First-principles data

With DFT-HSE06, we obtain for the complex formed by a calcium-for-hafnium substitution and a nitrogen-for-oxygen substitution in monoclinic hafnium oxide (charge 0, spin 1/2, on the O site with 3 Hf at a mean 2.08 Å, about C1 symmetry, nucleus: O with 3 Hf at 2.02 to 2.12 Å, 2.61 Å from the atom with the most spin) an isotropic ¹⁷O hyperfine coupling a of -4.38 MHz, an axial ¹⁷O hyperfine coupling b (A∥ = a + 2b) of -2.70 MHz, a quadrupole coupling eQVzz/h of ¹⁷O of 0.74 MHz, a field-gradient asymmetry η of 0.51, a net spin on the atom (in its Voronoi cell) of 0.015 electrons and a net s spin on the atom (in its PAW sphere) of 0.001 electrons.
Calculations on the complex formed by a zinc-for-aluminum substitution and a zinc-for-aluminum substitution in alpha-alumina (R-3c, rhombohedral) (charge -1, spin 1/2, about C1 symmetry, nucleus: O with 3 Al at 1.82 to 1.93 Å and 1 Zn at 1.92 Å, 3.91 Å from the atom with the most spin) with DD-PBE0 on HSE06 geometries (remark: HSE06, which gave the structure, may spread the hole too far) yield an isotropic ¹⁷O hyperfine coupling a of -9.46 MHz, an axial ¹⁷O hyperfine coupling b (A∥ = a + 2b) of -6.19 MHz, a quadrupole coupling eQVzz/h of ¹⁷O of 2.30 MHz and a net spin on the atom (in its Voronoi cell) of 0.034 electrons.